Crystal	Symmetry	Case	Theory	Result
RhIn0.75Mn0.25	#221	statistically disordered mixed crystal	DFT (r2SCAN)	mean absolute spin magnetic moment within Rh atomic spheres 0.07 Bohr magnetons; mean absolute spin magnetic moment within Mn atomic spheres 4.12 Bohr magnetons
Sr2Cu0.75Pd0.25O3	#71	statistically disordered mixed crystal	DFT (r2SCAN)	mean absolute spin magnetic moment within Cu atomic spheres 0.46 Bohr magnetons
La2MgRh0.75Ti0.25O6	P21/c	random alloy	DFT (r2SCAN)	mean absolute spin magnetic moment within Rh atomic spheres 0.52 Bohr magnetons
Gd0.625Bi0.375VO4	#141	statistically disordered mixed crystal	DFT (r2SCAN)	mean absolute spin magnetic moment within Gd atomic spheres 6.88 Bohr magnetons
Sc0.938Mo0.062N	#225	statistically disordered mixed crystal	DFT (r2SCAN)	mean absolute spin magnetic moment within Mo atomic spheres 0.69 Bohr magnetons
Fe0.75Co0.25Sn2	I4/mcm	random alloy	DFT (r2SCAN)	mean absolute spin magnetic moment within Fe atomic spheres 2.50 Bohr magnetons; mean absolute spin magnetic moment within Co atomic spheres 0.93 Bohr magnetons
Cu2VAsO7	#15	statistically disordered mixed crystal	DFT (r2SCAN)	mean absolute spin magnetic moment within Cu atomic spheres 0.68 Bohr magnetons
YV0.5Al0.5O3	#62	statistically disordered mixed crystal	r2SCAN+U	mean absolute spin magnetic moment within V atomic spheres 1.50 Bohr magnetons